crystal, symmetry, case, functional, remark, result
amorphous In-Zn oxide (In:Zn = 1:2), -, "Zn atom (bonded to 4 O; to 5 O without the defect; 2.33 Å from the defect) at interstitial H (charge -1; as H on metal; nearest metals Zn at 1.6 Å, Zn at 1.8 Å, Zn at 2.3 Å, Zn at 3.1 Å and In at 3.3 Å)", HSE06 on r²SCAN geometries, such values missed their lab check; a learned potential made the glass; usually not the lowest form at this charge; includes a lasting rearrangement of the glass, ⁶⁷Zn quadrupole coupling constant (C_Q) 17.9 MHz
reaction Al(C2H5)(dmap)* → Al(C2H5)* + dmap* on Al-terminated θ-CuAl2(001), -, dmap: 1-dimethylamino-2-propoxide, rev-vdW-DF2, DFT didn't follow the whole path, "d(Al–O) at the transition state for the bond being cleaved 2.55 angstrom; imaginary frequency of the transition state (magnitude, rigid slab) 104 1/cm; zero-point energy contribution to the forward activation barrier -0.03 eV"
vacant O site in amorphous In–Ga–Zn oxide (In:Ga:Zn = 5:1:3), -, sample average, DFT-HSE06, a learned potential made the glass; not checked against measurements, "long-range diffusion barrier relative to the most stable site, q = +2 1.42 eV"
bare C54-TiSi2(001), -, "surface Ti atom (bonded to H and 7 Si, and to C and Ga of the adsorbate; level with the adsorbate-free surface's top heavy atom) beside reacted GaMe3 (split into C2H6Ga (on Si and Ti) and CH3 (on Si and Ti)), coverage 0.64 per nm²", r²SCAN ΔSCF on r²SCAN+rVV10 geometries, "its lab check passed, but had no case like this; the thin slab distorts; the surface is metastable, as it has a lower form; its calibration, in a metal, may not carry over; other products may be lower", Ti 2p3/2 core-level binding energy relative to EF (calibrated against one experimental peak) 453.85 eV
a-InGaZnO₄ with interstitial H, -, "simulation cell of 168 atoms, sample ID 3", HSE06 + transition-state theory with r²SCAN prefactors, "a learned potential made the glass; the activation energy is too high, to judge by measurements", "log10 D (cm²/s) at 100 °C, q = +1 -22.4; log10 D (cm²/s) at 200 °C, q = +1 -17.9; log10 D (cm²/s) at 300 °C, q = +1 -15.0; log10 D (cm²/s) at 400 °C, q = +1 -13.0"
hexagonal ruthenium metal (Ru), "P6₃/mmc, #194", "strained along the (0001) plane normal, no lateral cell relaxation", DFT-r2SCAN, -, ΔV/V0 at 1.2% tensile strain 1.2 %; ΔV/V0 at 3% tensile strain 3.0 %; ΔV/V0 at 6% tensile strain 6.0 %
reaction TiCpCl2* + AlH3Cl* → TiHCpCl2* + AlH2Cl* on Al-terminated γ-TiAl(110), -, -, harmonic transition-state theory on optB88-vdW//rev-vdW-DF2, "the same calculation in rev-vdW-DF2 missed its lab check on barriers; a bond is so stretched that an adsorbate may be little more than its pieces; the barrier may be far too high, as the path may not begin at the reactant's lowest pose; further bonds break past the saddle", "common logarithm of the rate constant of the forward reaction in s⁻¹ per site, at 200 °C and unit coverages 8.7; common logarithm of the rate constant of the forward reaction in s⁻¹ per site, at 300 °C and unit coverages 9.4; common logarithm of the rate constant of the forward reaction in s⁻¹ per site, at 400 °C and unit coverages 9.9; lg(k_rev/s⁻¹) at 300 °C, site-normalised, unit coverages 9.3"
"CH₃NHC(ads) → CH₃NC(ads) + H(ads) on Si-terminated RhSi(011) (MnP type, axes b < a < c)", -, -, harmonic transition-state theory on RPBE//rev-vdW-DF2, -, "log10 k_fwd (s⁻¹) at 200 °C 3.6; log10 k_fwd (s⁻¹) at 300 °C 5.3; log10 k_fwd (s⁻¹) at 400 °C 6.5; lg(k_rev/s⁻¹) at 300 °C, site-normalised, unit coverages 4.1"
bare (110) face of molybdenum, -, "reaction MoCl5 → MoCl4* + Cl* at a full inhibitor layer of pyridine (bound by pyridine → C5H4N* + ½ H2; 4.6 per nm²), less one molecule per cell,, 1.54 nm² surface unit cell", optB88-vdW//r²SCAN+rVV10, not checked against measurements, "reaction energy to the adsorbed products, relative to the separated reactants -2.65 eV"
low quartz (silicon dioxide), -, "Hg-on-Si substitution (HgSi), charge state -2", DFT-r2SCAN, -, average net Bader charge of 2 oxygen atoms at a distance of 2.1 Å from the defect centre -1.42 e; average net Bader charge of 2 oxygen atoms at a distance of 2.2 Å from the defect centre -1.47 e; Bader effective charge of an individual Si atom at a distance of 3.1 Å from the defect center 3.20 e; average net Bader charge of 2 silicon atoms at a distance of 3.2 Å from the defect centre 3.19 e; Bader effective charge of an individual O atom at a distance of 3.3 Å from the defect center -1.62 e; average net Bader charge of 3 oxygen atoms at a distance of 3.4 Å from the defect centre -1.62 e
gas-phase reaction SiH3(NHEt) → SiH2 + EtNH2, -, -, ωB97M(2)//PBE0-D3(BJ), not checked against measurements, "ΔH‡ (298 K), one step 291.7 kJ/mol"
cubic elemental silver (Ag), "Fm3̄m, #225", "freestanding 3.05 nm (110) film, 21 monolayers, 300 K, transport along [001]", DFT-r2SCAN, not checked against measurements, ballistic conductance per unit width at E − EF = -0.2 eV 28.5 G₀/nm; ballistic conductance per unit width at E − EF = -0.1 eV 29.0 G₀/nm; ballistic conductance per unit width at E − EF = +0.1 eV 30.6 G₀/nm; ballistic conductance per unit width at E − EF = +0.2 eV 30.3 G₀/nm
amorphous Ga-Zn oxide (Ga:Zn = 1:2), -, "O atom (bonded to 1 Ga and 2 Zn at 1.78 to 1.93 Å), defect-free, quenched sample 2", LAK on r²SCAN geometries, such values missed their lab check; a learned potential made the glass, electric quadrupole coupling constant C_Q of the O-17 nucleus 4.78 MHz
"3.0×10²¹ cm⁻³ Sn-doped SiC (polytype 4H, P63mc, C-site dopant fraction 6.25%)", -, "neutral dopant in a periodic supercell, hexagonal site with 4 Si neighbors, undoped r2SCAN lattice parameters, 3m site symmetry, without SOC", TASK on r²SCAN geometries, "not checked against measurements; another form is close in energy, and other methods may prefer it; the doped cell is a semimetal", calculated mean energy of the lowest impurity band in the gap (above the valence band edge) 1.20 eV; calculated bottom of the lowest impurity band in the gap (above the valence band edge) 0.78 eV; calculated top of the lowest impurity band in the gap (above the valence band edge) 1.66 eV; filling of the lowest impurity band in the gap 100 %; share on Sn of the lowest impurity band in the gap 34 %; share on Sn's neighbors of the lowest impurity band in the gap 21 %
D022 Al3Nb(112) / 7 atomic planes of Ta-terminated rock-salt TaN(111) / D022 Al3Nb(112) junction, -, "bottom layer first, near-coincidence cell with 3, 10 and 3 surface unit cells, strain no more than 1.4%, twist angles between neighbouring crystals' close-packed directions θ1 = 28°, θ2 = 28°, parallel lead orientations (no twin)", r²SCAN + Landauer transport, "this method missed its lab check on sharp joins of pure metals; an idealized interface; sensitive to the cell, as the crystal has few channels; a lower structure may exist", "ASR (area-specific resistance) 19.0 fΩ m²; mean reflection coefficient for electrons 65.3 %; area-normalised Landauer conductance, G/A 0.03434 ×10¹⁵ S/m²"
β-Si3N4, P63/m, "N on Si's site, net spin 0 μB at charge +1 and 1 μB at charge 0", HSE06 + one-dimensional multiphonon theory, "the carrier changes its orbital on the way; such values missed their lab check badly, and real capture can be far faster", "σp (direct multiphonon, 300 K, q = 0) 1.3e-14 cm²; σp (direct multiphonon, 150 K, q = 0) 1.8e-14 cm²; σp (direct multiphonon, 450 K, q = 0) 1.1e-14 cm²; Cp (300 K, direct multiphonon capture, defect charge q = 0 before capture) 1.5e-07 cm³/s; activation energy of the hole capture cross section near 300 K for charge state 0 -0.01 eV"
dissociative electron attachment to gas-phase C₂HF yielding H⁻ and C₂F, -, parent molecule: fluoroacetylene, CCSD(T)//ωB97X-D3(BJ), not checked against measurements, thermochemical threshold at 0 K 5.02 eV
"SiH(CH₃)₃ + Si₂H₆ → CH₃Si(CH₃)₂SiH₃ + SiH₄ (silylation, gas phase)", -, -, ωB97X-D3(BJ), -, molar reaction entropy ΔrS at T = 298 K and p = 1 bar -8.9 J/(mol K); zero-point vibrational energy contribution to the heat of reaction -2.7 kJ/mol
"hexafluorobutadiene adsorbed on TiN(111), with a full layer of NH in the places of the next N", -, associative (non-dissociative) adsorption at 1.08 nm⁻², r²SCAN+rVV10, an idealized termination, "surface distortion energy 0.02 eV; ΔE_def of the adsorbate 0.06 eV; interaction energy (E_int) of the distorted fragments, adsorbate and surface -0.57 eV; Ec^nl contribution to E_ads -0.40 eV"
S adatom on freestanding monolayer MoS₂, -, coverage of 0.72 nm⁻², r²SCAN+rVV10, -, net Bader charge of the adsorbate -0.12 e; E_vac(after adsorption) − E_vac(before adsorption) 0.18 eV; modulus of the adsorbate's Hirshfeld-projected spin magnetic moment 0.00 μ_B
gas-phase reaction HfI4 + cyclo[NHSiH2NHSiH2] → Hf(cyclo[NSiH2NHSiH2])I3 + HI, -, second reactant: a molecular model of a silazane ring of two Si; surface modeled: silicon nitride, transition-state theory with Eckart tunneling on r²SCAN-D4//ωB97X-D3(BJ), not checked against measurements; a structure keeps a stray imaginary mode, log₁₀ of the second-order rate constant (cm³ molecule⁻¹ s⁻¹) in the infinite-pressure limit at 100 °C -20.4; log₁₀ of the second-order rate constant (cm³ molecule⁻¹ s⁻¹) in the infinite-pressure limit at 200 °C -19.2; log₁₀ of the second-order rate constant (cm³ molecule⁻¹ s⁻¹) in the infinite-pressure limit at 300 °C -18.3; log₁₀ of the second-order rate constant (cm³ molecule⁻¹ s⁻¹) in the infinite-pressure limit at 400 °C -17.8
gaseous HfCl, -, name: hafnium monochloride, ωB97M-V without VV10//ωB97X-D3(BJ), -, total dipole moment 1.99 D
hydroxylated α-Al₂O₃(0001) surface with 15.3 bridging OH groups per nm², -, "Ru atom (in C5H5Ru; bonded to 5 C, and to 3 O of the surface) of the adsorbed product of the step O-H* + RuCp2 → O-Ru(C5H5)* + CpH, surface coverage 0.73 nm⁻²", HSE06 ΔSCF on r²SCAN+rVV10 geometries, not checked against measurements; the product may have lower forms; less sure for a transition metal in a compound, core-level Ru 3d5/2 binding-energy shift (relative to Ru bonded to 10 C in gaseous RuCp2) -1.19 eV
zircon-type hafnium orthosilicate, -, "N-on-O substitution (NO), charge 0, spin 1/2, about Cs symmetry, nucleus: O with 1 Si at 1.63 Å and 2 Hf at 2.11 to 2.28 Å, 2.82 Å from the atom with the most spin, mean of 2 alike", PBEsol on HSE06 geometries, -, isotropic ¹⁷O HFCC -6.85 MHz; A_dip(¹⁷O) (A∥ = A_iso + 2A_dip) -4.82 MHz; Voronoi spin population of the atom 0.030 electrons
B2 BeCu, -, r2SCAN lattice parameters and atomic positions, DFT-r2SCAN, -, Sharvin conductance per unit area through the (001) plane 1.14 ×10¹⁵ S/m²; Sharvin conductance per unit area through the (110) plane 1.16 ×10¹⁵ S/m²; Sharvin conductance per unit area through the (111) plane 1.23 ×10¹⁵ S/m²
wurtzite AlN containing 33.3 at.% indium relative to total cations, -, "(0001) film, -2% epitaxial strain, one Al₃₂In₁₆N₄₈ SQS supercell", r²SCAN+rVV10, not checked against measurements, a lattice parameter 3.177 angstrom; c lattice parameter 5.290 angstrom
a-MoO₃ surface (4.1 OH nm⁻²) representing the native oxide of molybdenum, -, "reaction MoCl5 → MoCl4* + Cl* at a full inhibitor layer of butanethiol (bound by BuSH + OH* → C4H9S* + H2O; 4.1 per nm²), 1.46 nm² surface unit cell", rev-vdW-DF2//r²SCAN+rVV10, "not checked against measurements; a product has no bond to the surface, and might desorb; a surface atom is drawn up, over an unknown barrier; includes a rearrangement of the surface; may be too low, as electrons probably enter the slab's coarsely sampled conduction band; one patch of a glass that a learned potential made; other bonds change too", "reaction energy to the adsorbed products, relative to the separated reactants -0.75 eV"
"e + GaCl₂Br → Br + GaCl₂+ + 2e (dissociative ionization, gas phase)", -, -, CCSD(T)//ωB97X-D3(BJ), not checked against measurements, thermochemical threshold at 0 K 11.70 eV
the gas-phase ligand exchange SiCl(CH3)3 + SiH2Cl2 → SiCl2(CH3)2 + SiH2ClCH3, -, -, ωB97X-D3(BJ), -, Si–Cl internuclear separation for the new bond in the first-listed product 2.06 angstrom; Mayer bond order of the new Si-Cl bond in the first product 1.15; charge on Si in the first product from Hirshfeld population analysis 0.38 e; r_Si–C (new bond in product 2) 1.86 angstrom; second-product Mayer bond order for the newly created Si–C bond 1.13; Hirshfeld atomic charge of Si in the second reaction product 0.35 e
the aqueous cleavage of the Ge-O bond of Ge(OH)3-OSi(OH)3 (a cluster model of SiGe's oxide) by H3PO4, -, "3 further explicit waters, etchant at 1 mol/L, associative path", r²SCAN-D4/SMD//B3LYP-D4, this method missed its lab check; the change with temperature is unreliable, base-10 logarithm of the per-bond Eyring rate in s⁻¹ at 80 °C and an etchant concentration of 1 mol L⁻¹ 6.5; base-10 logarithm of the per-bond Eyring rate in s⁻¹ at 160 °C and an etchant concentration of 1 mol L⁻¹ 5.4
elementary step CHOH* → HCO* + H* at the Al/Co-terminated (110) surface of CoAl, -, -, RPBE//rev-vdW-DF2, not checked against measurements, "reaction energy relative to isolated adsorbed species, without coadsorbate interactions -0.99 eV"
CH₂CH₂CH₂C* → CHCH₂CH₂C* + H* on Ir(111), -, -, rev-vdW-DF2, not checked against measurements, "reaction energy relative to isolated adsorbed species, without coadsorbate interactions 0.05 eV"